DFT results

| Crystal | Space group | Case | Theory | Remark | Isotropic component of the aluminum-27 hyperfine interaction [MHz] | ²⁷Al dipolar hyperfine coupling b (A_∥ = a_iso + 2b) [MHz] |
|---|---|---|---|---|---|---|
| AlN | - | interstitial C, charge 0, spin 1, about Cs symmetry, nucleus: Al with 4 N at 1.81 to 1.87 Å, 2.81 Å from the atom with the most spin | PBEsol on HSE06 geometries | the ground state is unsure; the isotropic part lacks core polarization | 44.2 | 3.89 |
| α-Al₂O₃ | R3̄c | C incorporated on the O sublattice, charge -1, spin 1/2, about C2 symmetry, nucleus: Al with 6 O at 1.86 to 1.96 Å, 4.67 Å from the atom with the most spin, mean of 2 alike | PBEsol on HSE06 geometries | the isotropic part lacks core polarization | 11.8 | 1.10 |